Formula	Symmetry	Functional	Result
monoclinic calcium acid pyrophosphate	C2/c	DFT-r2SCAN	Ca-site V_zz -3.59 ×10²¹ V/m²; asymmetry parameter of the electric field gradient at Ca 0.92; magnitude of the Ca quadrupole coupling constant 3.54 MHz; highest ν_NQR(Ca) 0.689 MHz; H-site V_zz 2.34 ×10²¹ V/m²; asymmetry parameter of the electric field gradient at H 0.13
YZr2In	Cmcm	DFT-r2SCAN	Y-site V_zz -2.11 ×10²¹ V/m²; asymmetry parameter of the electric field gradient at Y 0.52; In-site V_zz 8.67 ×10²¹ V/m²; asymmetry parameter of the electric field gradient at In 0.48; magnitude of the In quadrupole coupling constant 162 MHz; highest ν_NQR(In) 26.5 MHz
trigonal Ba3MgRuIrO9	P-3m1	DFT-r2SCAN	Ru-site V_zz -0.97 ×10²¹ V/m²; asymmetry parameter of the electric field gradient at Ru 0.32; magnitude of the Ru quadrupole coupling constant 10.8 MHz; highest ν_NQR(Ru) 3.17 MHz
orthorhombic Sm8CrTe13Cl	Cmc2_1	r2SCAN+rVV10	Cr-site V_zz -2.09 ×10²¹ V/m²; asymmetry parameter of the electric field gradient at Cr 0.20; magnitude of the Cr quadrupole coupling constant 7.56 MHz; highest ν_NQR(Cr) 3.81 MHz; Cl-site V_zz 3.24 ×10²¹ V/m²; asymmetry parameter of the electric field gradient at Cl 0.78
hexagonal EuZn5	P6/mmm	DFT-r2SCAN	Eu-site V_zz -0.80 ×10²¹ V/m²; asymmetry parameter of the electric field gradient at Eu 0.39; magnitude of the Eu quadrupole coupling constant 17.6 MHz; highest ν_NQR(Eu) 5.13 MHz
SrMnRuGe2	I-4m2	DFT-r2SCAN	Sr-site V_zz -4.11 ×10²¹ V/m²; asymmetry parameter of the electric field gradient at Sr 0.00; magnitude of the Sr quadrupole coupling constant 30.3 MHz; highest ν_NQR(Sr) 5.05 MHz; Mn-site V_zz 2.79 ×10²¹ V/m²; asymmetry parameter of the electric field gradient at Mn 0.00
monoclinic Rb2UIBr5	Cm	r2SCAN+U	I-site V_zz 11.2 ×10²¹ V/m²; asymmetry parameter of the electric field gradient at I 0.20; magnitude of the I quadrupole coupling constant 187 MHz; highest ν_NQR(I) 55.6 MHz
rhombohedral Mn4Co8Al3Ge	R-3m	DFT-r2SCAN	Ge-site V_zz -0.23 ×10²¹ V/m²; asymmetry parameter of the electric field gradient at Ge 0.00; magnitude of the Ge quadrupole coupling constant 1.07 MHz; highest ν_NQR(Ge) 0.178 MHz
orthorhombic La12MgCu5	Immm	DFT-r2SCAN	Mg-site V_zz 0.18 ×10²¹ V/m²; asymmetry parameter of the electric field gradient at Mg 0.00; magnitude of the Mg quadrupole coupling constant 0.876 MHz; highest ν_NQR(Mg) 0.263 MHz
trigonal Zr3IrZn2	P-3m1	DFT-r2SCAN	Zn-site V_zz 0.31 ×10²¹ V/m²; asymmetry parameter of the electric field gradient at Zn 0.00; magnitude of the Zn quadrupole coupling constant 0.917 MHz; highest ν_NQR(Zn) 0.275 MHz
trigonal SrMgZnF6	P-31c	DFT-r2SCAN	F-site V_zz -4.03 ×10²¹ V/m²; asymmetry parameter of the electric field gradient at F 0.94
monoclinic SrAuSi2	P2_1/m	DFT-r2SCAN	Sr-site V_zz 1.95 ×10²¹ V/m²; asymmetry parameter of the electric field gradient at Sr 0.42; magnitude of the Sr quadrupole coupling constant 14.4 MHz; highest ν_NQR(Sr) 2.37 MHz